Crystal & Symmetry & System & Theory & Result \\
\hline
YScIn2N4 & Imma & Imma order with 46% unlike pairs & MACE-MPA-0 (machine-learned potential) & formation energy from the elements -0.8 eV per atom \\
Mg3PSb & P3m1 & - & GGA-PBEsol & cell volume per atom 22 Å3/atom \\
ordered Sc$_{0.5}$In$_{0.5}$N & P3m1, no. 156 & - & GGA-PBE & cell volume per atom 15 Å3/atom \\
K2Te & Fm-3m & at 4 GPa & mBJ & calculated E$_{g}$ 4.4 eV \\
ordered K$_{0.5}$Na$_{0.5}$Cl & P-3m1, no. 164 & -0.75% (0001) biaxial strain & PET-OMat-S (machine-learned potential) & cell volume per atom 27 Å3/atom \\
B4 magnesium oxide & - & - & GGA-PBEsol & hole effective mass (harmonic mean over directions) 0.979 m_0 \\
Ga3InO6 & R3 & - & GGA-PBE & cell volume per atom 11 Å3/atom \\
Al$_{2}$Mn$_{2}$CaO$_{7}$ & C2/c, no. 15 & - & PBE+U & calculated E$_{CBM}$ − E$_{VBM}$ over the mesh k-points only (may exceed the true E$_{g}$, taken as 0 if below 0.1 eV) 0.90 eV \\